DFT results

Compound	Space group	System	Theory	Result
Lu3Ru	Pnma	DFT-r2SCAN optimised structure, c_0 < a_0 < b_0	r²SCAN+SOC	ballistic conductance per unit area across the (001) plane 0.175 ×10¹⁵ S/m²; ballistic conductance per unit area across the (100) plane 0.149 ×10¹⁵ S/m²; ballistic conductance per unit area across the (010) plane 0.217 ×10¹⁵ S/m²; ballistic conductance per unit area across the (110) plane 0.176 ×10¹⁵ S/m²; ballistic conductance per unit area across the (101) plane 0.168 ×10¹⁵ S/m²; ballistic conductance per unit area across the (011) plane 0.186 ×10¹⁵ S/m²
monoclinic hafnium oxide	-	Li on the Hf site (Li_Hf), charge -3, atom: Hf with 7 O at 1.97 to 2.33 Å, 3.0 Å from the defect	r2SCAN	ground-state q_Bader(Hf) 2.62 e; change in Hf Bader charge relative to the perfect crystal -0.03 e